Calculated properties

## strontium gallate (SrGa2O4) (Fd-3m)
r²SCAN results
calculated VBM–CBM gap: 2.71 eV
lab value: SrGa2O4 (phase not stated): optical gap = 4.7 eV (optical absorption)